Computed values

With DFT-HSE06, we obtain for tetragonal BaSrCaMg in P4mm, No. 99 (periodic 1/1 multilayer) a calculated band gap Eg of 0.00 eV.

Calculations on orthorhombic VPdPt in Pmmm, No. 47 (periodic 1/1 multilayer) with rSCAN yield a calculated band gap Eg of 0.00 eV.

Calculations on tetragonal CoPdNi6Ge4 in P4mm, No. 99 (periodic 1/1 multilayer) with rSCAN yield a calculated band gap Eg of 0.00 eV.

With rVV10, we obtain for a 2D form of Te2Se (bilayer, one layer rotated by 180°, Te directly above Te) a calculated band gap Eg of 0.32 eV.